Simulation summary

H_i in a melt-quenched a-InGaZnO$_{4}$ model, dT/dt = -3 K/ps during the quench, sample #2, 168 atoms
functional: HSE06 (relaxed in HSE06) + transition-state theory with r²SCAN prefactors
remark: a learned potential made the glass; the activation energy is too high, to judge by measurements
log10 diffusion coefficient (cm²/s) of the defect with charge +1 at T = 100 °C: -18.6
log10 diffusion coefficient (cm²/s) of the defect with charge +1 at T = 200 °C: -14.8
log10 diffusion coefficient (cm²/s) of the defect with charge +1 at T = 300 °C: -12.4
log10 diffusion coefficient (cm²/s) of the defect with charge +1 at T = 400 °C: -10.6

iPrOH adsorbed on dried amorphous SiO2, with strained, exposed Si and 1.4 free OH per nm², coverage 0.69 per nm², reacted: split into C3H7O (on Si) and H (on O), 1 O-H bond opened
functional: rev-vdW-DF2//r²SCAN+rVV10
remark: the same calculation in r2SCAN+rVV10 missed its lab check; one small patch, and a learned potential made the glass; the surface is metastable, as it has a lower form; other products may be lower
reaction energy for chemisorption from the gas, with reaction at the surface (negative = exothermic): -2.25 eV